formula  symmetry  system  theory  result
ordered GeTe0.5Se0.5  Pm  N-on-Te substitution (N_Te), in the growth that favours it most  r2SCAN+rVV10 with HSE06 band edges  defect formation energy of the 0 charge state for EF at the valence band edge 1.90 eV; defect formation energy of the -1 charge state for EF at the valence band edge 1.90 eV
IrO6Sc2  P42/mnm  (100) surface plane, terminated by O over 2 O  r2SCAN  magnetic moment within the atomic spheres of the uppermost Ir atoms 0.95 μ_B
Mg8IrAu2  C2/m  (20-1) surface, ending in Mg over Au  r2SCAN  outward relaxation of surface Mg atoms relative to the slab center -0.03 Å
Cl6InSc  C2  -  HSE06  calculated electronic band gap of a single layer 5.03 eV